Calculated properties

N_O + H near the interface of amorphous Al2O3 on amorphous InGaZn4O7 (in the amorphous Al2O3, 0.3 Å away from interface 1) was studied in HISS (remark: one site in one model; a metastable level in HSE06; the same calculation in HSE06 missed its lab check), where its (+2/+1) charge transition level above the a-InGaZn4O7 VBM equals 1.30 eV, its (+1/0) charge transition level above the a-InGaZn4O7 VBM equals 1.34 eV and its (-1/-2) charge transition level above the a-InGaZn4O7 VBM equals 2.66 eV.
Cl interstitial near the amorphous HfO2/amorphous InGaZn4O7 interface (3.2 Å into the amorphous InGaZn4O7 from interface 2, bonded to 3 Hf + 1 In + 1 Zn at charge +3, bonded to 2 Zn at charge -1) was studied in HISS (remark: one site in one model; the glass itself may hold the carrier; includes a wider rearrangement of the stack; involves a charge at which the stack's own anions bond to each other; not converged with the cell's size; its depth differs with its charge; the same calculation in HSE06 missed its lab check), where its (+3/+2) charge transition level above the a-InGaZn4O7 VBM equals 0.89 eV.